With r2SCAN+D3(BJ), we obtain for C2H8N2 [P2_1/c] (at a pressure of 2 GPa) a calculated E_gap of 5.06 eV. With HSE, we obtain for PbGeSeO6 [P312] a calculated direct band gap of 3.770 eV.